First-principles data

| Compound | Space group | Case | measured | Functional | Remark | Result |
|---|---|---|---|---|---|---|
| Be2Cd2MgTe5 | I-4m2 | +3.38% [001]/[110] shear strain | - | r2SCAN+D3(BJ) | - | ⟨ε∞⟩ 6.731; orientationally averaged refractive index in the long-wavelength limit 2.594 |
| GaInLa2O6 | R-3 | - | - | DFT-LDA | - | ⟨ε∞⟩ 5.011; orientationally averaged refractive index in the long-wavelength limit 2.239; refractive index difference ne − no -0.100 |
| ramsdellite-type TiO2 | - | +2.4% biaxial (100) strain at constant perpendicular cell length | unstrained TiO2 (anatase, I41/amd): refractive index = 2.554 (at 589 nm); unstrained TiO2 (rutile, P42/mnm): electronic permittivity = 7 | r2SCAN+D3(BJ) | - | ⟨ε∞⟩ 5.666; orientationally averaged refractive index in the long-wavelength limit 2.380 |
| ScLaNa2Te4 | P2/m | - | - | GGA-PBEsol | doubtful | ⟨ε∞⟩ 8.379; orientationally averaged refractive index in the long-wavelength limit 2.895 |
| TaHf2YO8 | I-4m2 | in the YGe2TaO8 lattice | - | GAM | - | ⟨ε∞⟩ 4.673; orientationally averaged refractive index in the long-wavelength limit 2.162; refractive index difference ne − no 0.106 |
| Ca2PAt | R-3m | - | - | r2SCAN meta-GGA | - | ⟨ε∞⟩ 5.749; orientationally averaged refractive index in the long-wavelength limit 2.398; refractive index difference ne − no -0.041 |
| AlGa2InO6 | P1 | - | - | GGA-PBEsol | - | ⟨ε∞⟩ 4.241; orientationally averaged refractive index in the long-wavelength limit 2.059 |
| RuTaAs | F-43m | - | - | GGA-PBEsol | doubtful | ⟨ε∞⟩ 19.95; orientationally averaged refractive index in the long-wavelength limit 4.467 |
| RbGaSbH | P3m1 | - | - | r2SCAN meta-GGA | doubtful: two programs disagree under PBEsol | ⟨ε∞⟩ 8.090; orientationally averaged refractive index in the long-wavelength limit 2.844 |
| Sr2GeO4 | Fddd | - | - | GGA-PBEsol | - | ⟨ε∞⟩ 3.303; orientationally averaged refractive index in the long-wavelength limit 1.817 |
| Mg3ZnGe4O12 | C2 | - | - | GGA-PBEsol | - | ⟨ε∞⟩ 3.640; orientationally averaged refractive index in the long-wavelength limit 1.908 |
| PdF4 | Fdd2 | - | - | GGA-PBEsol | doubtful | ⟨ε∞⟩ 5.066; orientationally averaged refractive index in the long-wavelength limit 2.251 |
| RbRhS2 | R3m | - | - | GGA-PBEsol | doubtful | ⟨ε∞⟩ 10.10; orientationally averaged refractive index in the long-wavelength limit 3.178 |
| orthorhombic MgSiN2 | Pna2_1 | [100] axis strained uniaxially by +2.4% | - | r2SCAN+D3(BJ) | - | ⟨ε∞⟩ 4.085; orientationally averaged refractive index in the long-wavelength limit 2.021 |
| AuBO2 | Cc | on the lattice of AgBO2 | - | GGA-PBEsol | doubtful | ⟨ε∞⟩ 4.838; orientationally averaged refractive index in the long-wavelength limit 2.200 |
| Cs3FrAt4 | Im-3m | - | - | GGA-PBEsol | - | ⟨ε∞⟩ 3.923; orientationally averaged refractive index in the long-wavelength limit 1.981; refractive index difference ne − no 0.000 |
| Al2Ag2Se3Te | C2 | - | - | r2SCAN meta-GGA | - | ⟨ε∞⟩ 6.492; orientationally averaged refractive index in the long-wavelength limit 2.548 |
| Ag3Cu2NaCl6 | C2 | - | - | GGA-PBEsol | doubtful | ⟨ε∞⟩ 4.439; orientationally averaged refractive index in the long-wavelength limit 2.107 |
| GaTlCdSe2Te2 | C2 | in the CdInGaSe2Te2 lattice | - | r2SCAN meta-GGA | doubtful | ⟨ε∞⟩ 9.019; orientationally averaged refractive index in the long-wavelength limit 3.003 |
| Zn3MgSe3Te | Amm2 | - | - | r2SCAN+D3(BJ) | - | ⟨ε∞⟩ 6.153; orientationally averaged refractive index in the long-wavelength limit 2.480 |
| SrLi2Se2 | P-3m1 | - | - | r2SCAN meta-GGA | - | ⟨ε∞⟩ 4.371; orientationally averaged refractive index in the long-wavelength limit 2.091; refractive index difference ne − no -0.003 |
| NaLi2N9 | C2/m | - | - | GGA-PBEsol | - | ⟨ε∞⟩ 2.693; orientationally averaged refractive index in the long-wavelength limit 1.641 |
| Rb4CsICl4 | Imm2 | - | - | GGA-PBEsol | - | ⟨ε∞⟩ 2.522; orientationally averaged refractive index in the long-wavelength limit 1.588 |
| Mg3HgTe3Se | Pm | - | - | DFT-LDA | doubtful | ⟨ε∞⟩ 7.312; orientationally averaged refractive index in the long-wavelength limit 2.704 |
| MgGaAlSe3Te | P1 | - | - | GGA-PBEsol | - | ⟨ε∞⟩ 6.864; orientationally averaged refractive index in the long-wavelength limit 2.620 |
| ZnLiPSe4 | I-4 | - | - | EV93 | - | ⟨ε∞⟩ 5.410; orientationally averaged refractive index in the long-wavelength limit 2.326 |
| zinc-blende ZnSe | F-43m | under 2 GPa | ZnSe (F-43m) at ambient pressure: electronic permittivity = 5.7, refractive index = 2.4 (at 2500 nm) | DFT-LDA | - | ⟨ε∞⟩ 7.493; orientationally averaged refractive index in the long-wavelength limit 2.737; refractive index difference ne − no 0.000 |
| Na2FrAsTe4 | I-42m | - | - | r2SCAN+D3(BJ) | doubtful | ⟨ε∞⟩ 5.457; orientationally averaged refractive index in the long-wavelength limit 2.336 |
| K3Na3O2S | Cm | - | - | r2SCAN meta-GGA | - | ⟨ε∞⟩ 3.103; orientationally averaged refractive index in the long-wavelength limit 1.761 |
| GaInZnS3Te | P1 | - | - | GGA-PBEsol | - | ⟨ε∞⟩ 7.322; orientationally averaged refractive index in the long-wavelength limit 2.706 |
| HfBaF6 | R-3m | - | - | GGA-PBEsol | - | ⟨ε∞⟩ 2.470; orientationally averaged refractive index in the long-wavelength limit 1.571; refractive index difference ne − no 0.032 |
| InRb2CsBr3Cl | Pm | (001) in-plane biaxial strain of -1.6% | - | r2SCAN meta-GGA | - | ⟨ε∞⟩ 2.862; orientationally averaged refractive index in the long-wavelength limit 1.692 |